crystal & space group & case & method & work function Φ [eV] \\
\hline
(211)-oriented B2 LuPd surface & - & - & r2SCAN+rVV10 & 3.4 \\
(0001)-oriented Hf$_{9}$C$_{8}$O$_{2}$ surface & R$\bar{3}$m, No. 166 & - & PBEsol & 5.3 \\
LaPtIn2 & Cmcm & (112) surface & r²SCAN & 3.7 \\
Sc$_{2}$RuGa intermetallic & Fm$\bar{3}$m, No. 225 & (331) face & r²SCAN & 3.7 \\
(112)-oriented LaRu$_{2}$AsN surface & Cmcm, No. 63 & - & r²SCAN & 3.5 \\
Y$_{5}$Ni$_{2}$ intermetallic & C2/c, No. 15 & (100) face, NSP calculation & r²SCAN & 2.9 \\
1T-ZrTe2 & P-3m1 & (0001) surface & r2SCAN+rVV10 & 5.0 \\
V$_{9}$Hg$_{2}$B$_{16}$ (vanadium mercury boride) & R$\bar{3}$m, No. 166 & (0001) face & r²SCAN & 4.5 \\
(011)-oriented SrCa$_{2}$Be$_{2}$ZnSi$_{3}$ surface & Cmcm, No. 63 & - & LDA & 3.7 \\
Ni$_{3}$CoTe$_{8}$ (nickel cobalt telluride) & P$\bar{3}$m1, No. 164 & (0001) face, NSP calculation & r²SCAN & 4.7 \\
KMnTe2 & I-4m2 & (114) surface & r²SCAN & 4.4 \\
Y$_{5}$Ir$_{4}$Ge$_{10}$ (yttrium iridium germanide) & P4/mbm, No. 127 & (101) face & r²SCAN & 4.1 \\
Nb4VS4 & I4/m & (310) surface & r²SCAN & 3.9 \\
Cu3AsS4 & I-42m & (102) surface & r²SCAN & 5.5 \\
LaCoAl & C2/m & (100) surface, no spin & PBEsol & 3.3 \\
Au$_{2}$InBi$_{2}$ intermetallic & P6$_{3}$/mmc, No. 194 & (11$\bar{2}$0) face & r2SCAN+rVV10 & 4.3 \\
Mg$_{4}$TiPd$_{5}$ intermetallic & Cmmm, No. 65 & (151) face & r²SCAN & 4.2 \\
Li2NiGa & F-43m & (110) surface, no spin & PBEsol & 3.9 \\
Rh$_{12}$Pt$_{2}$As$_{7}$ (rhodium platinum arsenide) & R$\bar{3}$, No. 148 & (3$\bar{1}$$\bar{2}$1) face & r²SCAN & 4.7 \\
Lu2SnO & Cmcm & (130) surface & r²SCAN & 3.8 \\
(201)-oriented L10 PtHg surface & - & - & r²SCAN & 4.7 \\
(0001)-oriented Lu$_{2}$Cu$_{2}$O$_{2}$(OH)SeS surface & R$\bar{3}$m, No. 166 & - & r2SCAN+D4 & 1.6 \\
Mn2Co3Ni & Cmmm & (100) surface & r²SCAN & 4.5 \\
Ti2GaGeC & P21/m & (111) surface & r²SCAN & 4.1 \\
Ti2Ga3N & P-3m1 & (01-12) surface & r2SCAN+rVV10 & 3.9 \\
(110)-oriented Nb$_{5}$Se$_{2}$S$_{2}$ surface & P4$_{2}$/n, No. 86 & - & r²SCAN & 3.8 \\
ScPb$_{2}$ intermetallic & P6$_{2}$22, No. 180 & (10$\bar{1}$0) face & r²SCAN & 3.9 \\
HfCd intermetallic & P4/mmm, No. 123 & (001) face & r²SCAN & 3.8 \\
TaW$_{2}$Pt intermetallic & P4/nmm, No. 129 & (001) face & r²SCAN & 5.3 \\
Tm$_{2}$InSi$_{2}$ (thulium indium silicide) & P4/mbm, No. 127 & (211) face & r²SCAN & 4.0 \\
(010)-oriented CaLu$_{2}$Rh$_{2}$GeSi$_{2}$ surface & Cmc2$_{1}$, No. 36 & - & r²SCAN & 3.0 \\
Au$_{5}$Bi$_{2}$Sb$_{4}$ (gold bismuth antimonide) & C2/c, No. 15 & (13$\bar{4}$) face & r2SCAN+D4 & 4.6 \\